A neutral Sb vacancy (site 2 of 2) in Cs4Sb2O5 in Cm (44-atom cell) was studied in TM, where its total magnetic moment per cell equals 2.999 μ_B and its highest spin magnetic moment among all atomic sites equals 0.706 μ_B. Within AM05, a neutral K vacancy (14-fold site) in K2Li2SSe in P4mm (24-atom cell) (remark: doubtful) is found to have a total magnetic moment per cell of 0.369 μ_B and a highest spin magnetic moment among all atomic sites of 0.069 μ_B. Within MS0, Lu substituting for Sr (Lu_Sr) in SrH4N2 in Fddd (1 out of 4) (remark: doubtful) is found to have a total magnetic moment per cell of 0.333 μ_B and a highest spin magnetic moment among all atomic sites of 0.011 μ_B. Within r2SCAN+D3(BJ), a neutral Sn vacancy defect (v_Sn) (site 2 of 2) in Sn2ZnCd3O8 in Pm (simulation box of 28 atoms) is found to have a total magnetic moment per cell of 4 μ_B and a highest spin magnetic moment among all atomic sites of 0.834 μ_B. Within DFT-PBEsol, Pt substituting for Ni (Pt_Ni) in nickel germanate (Ni2GeO4) in I4_1/amd (1 out of 8) is found to have a total magnetic moment per cell of 14 μ_B and a highest spin magnetic moment among all atomic sites of 1.531 μ_B. F substituting for Si (F_Si) (site 1 of 2) in iron disilicide (FeSi2) in Cmce (1 out of 16) was studied in EV93, where its total magnetic moment per cell equals 1.005 μ_B and its highest spin magnetic moment among all atomic sites equals 0.470 μ_B. Within WC, Sb substituting for Se in a sheet of Mg2SeI2 (1 in 7) is found to have a total magnetic moment per cell of 1 μ_B and a highest spin magnetic moment among all atomic sites of 0.515 μ_B. Within AM05, a neutral N vacancy (site 6 of 8) in Sc2In3Ga3N8 in Cm (32-atom cell) (remark: doubtful) is found to have a total magnetic moment per cell of 0.005 μ_B and a highest spin magnetic moment among all atomic sites of 0.001 μ_B.